Simulation summary

r2SCAN meta-GGA gives a Pt dopant on a Rh site in RhCa₂ [Fm-3m] (1 in 16) a density of states N(E) averaged over approximately E_F ± 0.4 eV of 0.606 states/eV per atom.
DFT (PBEsol) predicts that a neutral missing Ba atom in BiCuBaAs [P4/nmm] (32-atom cell) has a density of states N(E) averaged over approximately E_F ± 0.4 eV of 0.553 states/eV per atom.